Computed values

compound & space group & theory & result \\
\hline
BaMgRh & P4/nmm & r2SCAN & density of states at the Fermi level 0.54 per eV per atom \\
LaCuGa & C2/m & r2SCAN & C46 9.8 GPa \\
Pd5AuSn4 & Immm & r2SCAN & Bader volume averaged over Pd sites 18.4 Å³; Bader volume averaged over Au sites 24.4 Å³; Bader volume averaged over Sn sites 18.9 Å³ \\
Ti4ZnN2 & Cmcm & r2SCAN & elastic shear modulus 124 GPa; Young's modulus E 306 GPa; Poisson's coefficient ν 0.24; theoretical density 5.51 g/cm^3; incompressibility K 193 GPa; universal elastic anisotropy (A_U) 0.19 \\